Simulation summary

- β-Si₃N₄(10-10) (4.5 NH₂/nm², 4.5 NH/nm²), surface N atom (bonded to 3 H and Si; donating an H bond to F, donating an H bond to N; level with the adsorbate-free surface's top heavy atom) beside intact adsorbed WF6, coverage 0.76 per nm²: r2SCAN+rVV10 (remark: a bond of the surface opens) shortest bond length N-H 1.02 Å, longest bond length N-H 1.07 Å, bond length N-Si 1.83 Å, hydrogen-bond length from H to its acceptor (donated to N) 1.68 Å, hydrogen-bond length from H to its acceptor (donated to F) 1.74 Å